Simulation summary

When CsPbI2Br (Pmmm, orthorhombic) is calculated with optB88-vdW, the computed Eg^dir is 2.419 eV.